{"compound": "BaCu2SnS4", "space_group": "P3121", "system": "(0001) surface", "method": "r²SCAN", "E_surf [J/m²]": 0.5}
{"compound": "Cl5CuK2(101) slab", "space_group": "Pnma", "method": "r2SCAN+rVV10", "remark": "perhaps lowered by a distortion", "E_surf [J/m²]": 0.3}
{"compound": "scandium vanadate(011) slab", "space_group": "Cmcm", "method": "r2SCAN+U", "E_surf [J/m²]": 0.8}
{"compound": "Ca3La4O9(110) slab", "space_group": "Cc", "method": "r²SCAN", "E_surf [J/m²]": 1.1}
{"compound": "CdO6Sb2(0001) slab", "space_group": "P-31m", "method": "r2SCAN+rVV10", "E_surf [J/m²]": 0.9}
{"compound": "Cd5SeTe4(11-20) slab", "space_group": "P3m1", "method": "r2SCAN+rVV10", "E_surf [J/m²]": 0.3}
{"compound": "orthorhombic perovskite O3SrU(010) slab", "method": "r²SCAN", "remark": "may be polar", "E_surf [J/m²]": 0.8}
{"compound": "inverse spinel nickel ferrite(110) slab", "space_group": "P4122", "method": "r2SCAN+U+rVV10", "E_surf [J/m²]": 1.7}
{"compound": "Al2SnTe(211) slab", "space_group": "I-42d", "method": "r²SCAN", "E_surf [J/m²]": 0.6}
{"compound": "Ge4Nb2Ta3(10-2) slab", "space_group": "P21/c", "method": "r²SCAN", "E_surf [J/m²]": 1.6}
{"compound": "Co4Ge6Mn3(110) slab", "space_group": "Cmm2", "method": "r²SCAN", "E_surf [J/m²]": 1.3}
{"compound": "CGaSm3(010) slab", "space_group": "Pnma", "method": "r²SCAN", "E_surf [J/m²]": 1.1}
{"compound": "AlFeGa4(001) slab", "space_group": "I4/mcm", "method": "r²SCAN", "E_surf [J/m²]": 1.1}
{"compound": "IrMn2(111) slab", "space_group": "Cmmm", "method": "r²SCAN", "E_surf [J/m²]": 2.3}
{"compound": "K2Mg3P4Si(001) slab", "space_group": "Ibam", "method": "r²SCAN", "E_surf [J/m²]": 0.3}
{"compound": "scheelite-type potassium perruthenate(101) slab", "method": "r²SCAN", "E_surf [J/m²]": 0.2}
{"compound": "La5Ga", "space_group": "C2/m", "system": "(201) surface", "method": "r²SCAN", "E_surf [J/m²]": 0.7}
{"compound": "Cu9NdSn4(103) slab", "space_group": "I4/mcm", "method": "r²SCAN", "E_surf [J/m²]": 1.1}
{"compound": "ferroelectric perovskite cadmium titanate(111) slab", "space_group": "Pna21", "method": "r2SCAN+rVV10", "E_surf [J/m²]": 1.5}
{"compound": "Li2BaGeTe4", "space_group": "I-42m", "system": "(310) surface", "method": "r²SCAN", "E_surf [J/m²]": 0.4}
{"compound": "CaLa7Ta8O8N16", "space_group": "P1", "system": "(13-1) surface", "method": "r²SCAN", "E_surf [J/m²]": 1.5}
{"compound": "MoSi2Th(110) slab", "space_group": "Pnma", "method": "r2SCAN+rVV10", "E_surf [J/m²]": 1.9}
{"compound": "VO(PO4)", "space_group": "P4/nmm", "system": "(001) surface", "method": "r²SCAN", "E_surf [J/m²]": 0.1}
{"compound": "TiFe5", "space_group": "Cmmm", "system": "(101) surface", "method": "r²SCAN", "E_surf [J/m²]": 2.4}